Calculated properties

When RaSrPd2O6 [P3m1] is calculated with PBEsol0, the theoretical band-gap energy is 4.08 eV.
We ran HSE06 on Ni10SiGe [P-1] and found that its theoretical band-gap energy is 0.00 eV.
We ran HSE06 on SiC [P-4m2] and found that its theoretical band-gap energy is 0.00 eV. Experimentally, SiC (4H, P63mc) has a band gap of 3.26 eV (300 K).
When Ga4BAs5 [R3m] is calculated with r2SCAN, the theoretical band-gap energy is 0.22 eV.